| crystal | system | theory | remark | activation enthalpy at 298 K (one step, from separated reactants) [kJ/mol] |
|---|---|---|---|---|
| the gas-phase reaction Ni(dmamp)2 + HF → NiF(dmamp) + Hdmamp | dmamp: 1-dimethylamino-2-methyl-2-propoxo | ωB97M(2)//PBE0-D3(BJ) | not checked against measurements; the saddle lies below the separated products; far from the other functionals; a ground state's spin is unsure; the reactants first form a complex; the products need a change of spin; the barrier from the reactants' complex may be much higher | 11.4 |